Calculated properties

## O hop across the O-Si⁴⁺-O unit at site 1 (Si-O-Si bridges of 119° and 138°) in model A of amorphous SiO$_2$
HSE results
energy difference for the hop (final minus initial): 0.190 eV
E$_m$: 2.36 eV

## P migration along Si⁴⁺-O-Si⁴⁺ in amorphous SiO$_2$ (model A, across site 28, Si-O-Si angle 140°)
HSE06 (CP2K, on relaxed structures, mesh: 1) results
energy difference for the hop (final minus initial): 0.210 eV

## Si migration along the Si¹⁺–O–Si³⁺ path at the Si(110)/SiO$_2$ interface under +3.2% strain (model C, across 29, ∠Si–O–Si = 144°)
HSE06 (CP2K, on relaxed structures, arrangements: 3) results
energy difference for the hop (final minus initial): 0.800 eV

## hop of bismuth along Si(III)-O-Si(IV) at the interface between silicon (110) and SiO$_2$ (structural model C, across site 5 with a bond angle of 132° at O)
HSE results
energy difference for the hop (final minus initial): 0.07 eV
E$_m$: 0.68 eV

## As jump along Si(0)-Si(2+)-O in model A of the SiO$_2$/Si(001) interface (entry 32, Si-Si bond length 2.36 Å, Si-O-Si bond angle 142°) at an applied strain of -1.2%
HSE06 (VASP, on relaxed structures, arrangements: 3, hybrid on mesh: True) results
energy difference for the hop (final minus initial): 0.300 eV

## sulfur diffusion step along Si⁰-Si²⁺-O with the Si⁰ replaced by Ge (entry 21, 2.35 Å Si-Si bond, 142° Si-O-Si angle) in model B of the -1.5%-strained Si(001)–SiO$_2$ boundary
HSE results
energy difference for the hop (final minus initial): 2.59 eV

## sulfur migration step along an O-Si⁴⁺-O unit with 150° and 133° Si-O-Si bridges in the amorphous SiO$_2$ network (structure D, around site 128)
HSE results
energy difference for the hop (final minus initial): -1.70 eV

## Si jump Si³⁺ → Ge → Si⁴⁺ with germanium in place of the bridging oxygen in Si(001)/SiO$_2$ interface model A (across no. 2, Si-O-Si bond angle of 124°)
PET-MAD (a learned potential) results
energy difference for the hop (final minus initial): -0.120 eV

## As migration along the Ge–NH–Si⁴⁺ path at the Si(111)/SiO$_2$ interface under -2.5% strain (Ge replacing Si³⁺, NH replacing O, model A, across 33, Si–O–Si angle 149°)
r2SCAN (VASP, relaxed, arrangements: 3) results
energy difference for the hop (final minus initial): 1.11 eV

## selenium diffusion step along Si⁰-Si²⁺-O with the Si⁰ replaced by Ge (entry 21, 2.35 Å Si-Si bond, 142° Si-O-Si angle) in model B of the -1.5%-strained Si(001)–SiO$_2$ boundary
r2SCAN (VASP, relaxed, cutoff ev: 600, force limit: 0.02, mesh: 3) results
energy difference for the hop (final minus initial): 2.41 eV

## Rb migration along the NH–Si⁴⁺–O path (NH replacing O) in amorphous SiO$_2$ (model A, around site 116, Si–O–Si angles of 154° and 141°)
HSE06 (VASP, on a learned potential's structure) results
energy difference for the hop (final minus initial): 0.790 eV

## Sb hop at Si(110)/SiO$_2$ (interface model A, path Se→O→Si⁴⁺, Se in place of Si³⁺, across site 6, θ(Si-O-Si) = 131°)
HSE results
remark: the structure didn't stay intact
energy difference for the hop (final minus initial): -0.05 eV

## Pb hopping along Si³⁺-S(for O)-Si⁴⁺ at a rough Si(001)/SiO2 interface (across 24: Si-O-Si 152°)
HSE06 (CP2K, on relaxed structures, arrangements: 3) results
energy difference for the hop (final minus initial): -1.83 eV

## sulfur migrating along Si⁴⁺-O-Al across site 3 (Si-O-Si = 123°) of amorphous SiO$_2$ model A with aluminum in place of one Si⁴⁺, an applied strain of -2.1% and total charge -1
r2SCAN (CP2K, relaxed, cutoff ry: 1600, force limit: 0.015) results
energy difference for the hop (final minus initial): 0.120 eV

## Na jump along the 143° Si(II)–O–Si(II) linkage (no. 15) in Si(001)/SiO$_2$ interface model B with total charge +1
HSE06 (CP2K, on a learned potential's structure) results
energy difference for the hop (final minus initial): -0.01 eV

## carbon moving from the NH-substituted O site past Si⁴⁺ to O at the interface between Si(001) and SiO$_2$ (model A, Si–O–Si angles of 148° and 148° around site 28)
HSE results
energy difference for the hop (final minus initial): 0.940 eV
E$_m$: 2.77 eV

## Si⁰–Si³⁺–S migration pathway of boron, with sulfur in place of oxygen, for entry 1 (2.34 Å Si–Si bond, 115° Si–O–Si angle) in model E of the Si(110)–SiO$_2$ interface at an applied strain of -3.0% and a net charge of +1
HSE06 (VASP, on a learned potential's structure, mesh: 2) results
energy difference for the hop (final minus initial): -0.300 eV

## O–Si(IV)–O hopping pathway for lithium at the interface between Si(001) and SiO$_2$ (structure B, total charge +1, around site 22, Si–O–Si bridges of 150° and 152°)
r2SCAN (CP2K, relaxed, arrangements: 3) results
energy difference for the hop (final minus initial): -0.540 eV

## single boron migration step along Si(2+)-O-Si(3+) at the interface between (001) Si and SiO$_2$ with +7.5% applied strain (model B, across site 19, bridge angle 148°)
HSE06 (VASP, on a learned potential's structure, mesh: 2) results
energy difference for the hop (final minus initial): 0.130 eV

## C hopping along Si⁰-Si³⁺-O at a Si(110)/SiO2 interface, model H (entry 38: Si-Si 2.33 Å, Si-O-Si 137°)
PET-MAD (a learned potential) results
energy difference for the hop (final minus initial): 4.46 eV

## Si migration along the O–Ir–O path (Ir replacing Si⁴⁺) at the Si(110)/SiO$_2$ interface (model D, around site 29, Si–O–Si angles of 158° and 144°)
HSE06 (CP2K, on relaxed structures, force limit: 0.02) results
energy difference for the hop (final minus initial): 1.45 eV

## Ge migration along the Si⁰-Si³⁺-O path at the Si(110)/SiO$_2$ interface (model B, entry 12, Si-Si bond length 2.35 Å, Si-O-Si bond angle 128°)
HSE06 (VASP, on relaxed structures) results
energy difference for the hop (final minus initial): 0.890 eV

## Pb migration along Si⁰–Ge–O (Ge replacing Si³⁺) at the Si(001)/SiO$_2$ interface under +2.5% strain (model A, entry 2, Si–Si bond length 2.33 Å, Si–O–Si bond angle 124°)
HSE results
energy difference for the hop (final minus initial): -1.16 eV

## silicon jump along the CH$_2$-Si⁴⁺-O linkage in model A of the interface between (001) silicon and SiO$_2$ (CH$_2$ in place of one oxygen atom, around site 19, Si-O-Si bond angles of 144° and 155°)
HSE06 (CP2K, on relaxed structures, auxiliary basis: admm-tz2p, mesh: 1) results
energy difference for the hop (final minus initial): 0.730 eV